{"formula": "Mg₂RuSn", "sg": "P6₃/mmc, No. 194", "xc": "G₀W₀@r2SCAN", "τe at 2 eV (G₀W₀) [fs]": 5.5, "G0W0 electron inelastic scattering length at 2 eV [nm]": 3.0, "G0W0 electron inelastic scattering length at 5 eV [nm]": 1.4, "hot-hole lifetime at 2 eV (G0W0) [fs]": 2.6, "hole λ_inel (2 eV, G₀W₀) [nm]": 0.6}
{"formula": "Sc₄SbTe₃", "sg": "P6₃/mmc, No. 194", "xc": "r2SCAN+D4", "spectral bandwidth of optical hyperbolicity [eV]": 0.00, "chroma": 11, "lightness in CIE L*a*b* colour space": 59, "a* (CIE 1976 L*a*b*)": 10, "CIE b*": -4, "minimum principal-axis plasma energy ħω_p,min [eV]": 1.92}
{"formula": "CdGeO3", "sg": "C2/c", "xc": "r2SCAN+rVV10", "compression modulus [GPa]": 116}
{"formula": "LiLa₃MnO₇", "sg": "P2₁/m, No. 11", "xc": "r²SCAN", "remark": "with a line 86% as strong at 425 cm⁻¹", "phonon frequency with the largest IR intensity [cm^-1]": 313}
{"formula": "Y₃Se₂S", "sg": "Immm, No. 71", "xc": "r2SCAN, from the optical spectrum", "ħω_p (Drude) [eV]": 5.34}
{"formula": "CaPbZr₂O₆", "sg": "P1, No. 1", "xc": "r²SCAN", "shear modulus G [GPa]": 69, "elastic modulus (E) [GPa]": 179}
{"formula": "LaMg3Ga2", "sg": "C2/m", "xc": "phonons alone in r2SCAN, at 300 K", "mean free path of conduction electrons at room temperature with the r2SCAN meta-GGA [nm]": 7.7}
{"formula": "BiScS₃", "sg": "R3c, No. 161", "xc": "HSE", "V/N [Å^3/atom]": 24}